First-principles data

| crystal | space group | system | method | result |
|---|---|---|---|---|
| 4H-SiC | P6₃mc, No. 186 | defect pair of boron incorporated on the carbon sublattice and chlorine incorporated on the carbon sublattice, 4H polytype, charge -1, C1 symmetry | HSE06 at r2SCAN's lattice | mean separation of the defect's boron atom from 4 neighbouring silicon atoms 1.899 Å |
| Si | - | defect pair of a substitutional boron impurity and cobalt in an interstitial position, charge 0, C3v symmetry | r2SCAN meta-GGA | average distance between the defect B and its 4 neighbouring Si atoms in a supercell of 64 lattice sites sampled at a single k-point 2.147 Å; total magnetic moment (spin contribution) 2 μB |